Simulation summary

* (110) Zn2PdTi3 surface in P4mm: r²SCAN surface energy 1.68 J/m²
* Ag2ZnSnTeS3 in Cm, (001) surface: r²SCAN+rVV10 surface energy 0.48 J/m²
* (110) TiBa24Si7O40 surface in I-4m2: r²SCAN surface energy 0.79 J/m²
* (100) SnPdDy surface in Pnma: r²SCAN surface energy 1.32 J/m²
* (10-13) K7Cs6 surface in P6_3/mmc: r²SCAN+rVV10 surface energy 0.13 J/m²
* (21-31) Pt5Ac3 surface in P-62m: r²SCAN surface energy 1.05 J/m²
* (0001) PbGeTeO6 surface in P312: r²SCAN+rVV10 surface energy 0.59 J/m²
* DyAgTe2 in P-421m, (001) surface: r²SCAN+rVV10 surface energy 0.51 J/m²
* (301) Rh4SrAs12 surface in Im-3: r²SCAN surface energy 0.88 J/m²
* (115) Al4ZnCu15 surface in P4/mmm: r²SCAN surface energy 1.47 J/m²
* (001) Al3Ir4Li surface in I4/mmm: r²SCAN surface energy 2.44 J/m²
* (0001) AlZnY surface in P6_3/mmc: r²SCAN surface energy 1.34 J/m²
* V2SiC in P63/mmc, (20-21) surface: r²SCAN surface energy 2.21 J/m²
* (001) SnPd4Sb surface in Pnma: r²SCAN surface energy 1.03 J/m²
* Mn2Pd4InSn in R-3m, (01-15) surface: r²SCAN surface energy 1.29 J/m²
* (001) GaCd2LiS4 surface in I-42m: r²SCAN+rVV10 surface energy 0.78 J/m²